Simulation summary

Fe-Co-Pt-Ni compound Fe6CoPt2Ni (space group P4mm, No. 99) | SevenNet-l3i5 (machine-learned potential) | single-crystal elastic constant C44: 77.59 GPa | Poisson's ratio (Voigt–Reuss–Hill average): 0.371 | longitudinal sound speed in the polycrystalline material: 4.602 km/s | transverse sound velocity vt of the polycrystalline aggregate: 2.085 km/s | Debye temperature from elastic wave velocities: 300.5 K
Fr2BiF6 (francium bismuth fluoride) (space group P-3m1, No. 164) | DFT (PBEsol) | single-crystal elastic constant C44: 10.12 GPa | Poisson's ratio (Voigt–Reuss–Hill average): 0.310 | longitudinal sound speed in the polycrystalline material: 2.201 km/s | transverse sound velocity vt of the polycrystalline aggregate: 1.155 km/s | Debye temperature from elastic wave velocities: 138.7 K
Sb2SSe2 (space group R-3m, No. 166) | DFT (LDA) | single-crystal elastic constant C44: 34.06 GPa | Poisson's ratio (Voigt–Reuss–Hill average): 0.245
germanium ditelluride (GeTe2) (space group I-42d, No. 122) | MACE-MPA-0 (machine-learned potential) (remark: doubtful: it relaxed to a cell whose proportions differ from the given one's by over 8%) | single-crystal elastic constant C44: 9.74 GPa | Poisson's ratio (Voigt–Reuss–Hill average): 0.335 | longitudinal sound speed in the polycrystalline material: 2.090 km/s | transverse sound velocity vt of the polycrystalline aggregate: 1.040 km/s | Debye temperature from elastic wave velocities: 106.0 K
CdLi2SiSe4 (space group I-42m, No. 121) | DFT (LDA) | single-crystal elastic constant C44: 16.87 GPa | Poisson's ratio (Voigt–Reuss–Hill average): 0.338 | longitudinal sound speed in the polycrystalline material: 3.854 km/s | transverse sound velocity vt of the polycrystalline aggregate: 1.907 km/s | Debye temperature from elastic wave velocities: 225.1 K
Mg-Y-Ni compound MgY2Ni9 (space group R3m, No. 160) | SevenNet-0 (machine-learned potential) | single-crystal elastic constant C44: 48.24 GPa | Poisson's ratio (Voigt–Reuss–Hill average): 0.336 | longitudinal sound speed in the polycrystalline material: 5.311 km/s | transverse sound velocity vt of the polycrystalline aggregate: 2.642 km/s | Debye temperature from elastic wave velocities: 367.2 K
AgInGeO4 (space group I-4) | SevenNet-l3i5 (machine-learned potential) | single-crystal elastic constant C44: 16.58 GPa | Poisson's ratio (Voigt–Reuss–Hill average): 0.391 | longitudinal sound speed in the polycrystalline material: 3.787 km/s | transverse sound velocity vt of the polycrystalline aggregate: 1.602 km/s | Debye temperature from elastic wave velocities: 209.2 K
Mg3PdAl3Ge2 (magnesium palladium aluminum germanide) (space group P-62m, No. 189) | PET-OMat-S (machine-learned potential) | single-crystal elastic constant C44: 32.61 GPa | Poisson's ratio (Voigt–Reuss–Hill average): 0.308 | longitudinal sound speed in the polycrystalline material: 5.299 km/s | transverse sound velocity vt of the polycrystalline aggregate: 2.790 km/s | Debye temperature from elastic wave velocities: 354.0 K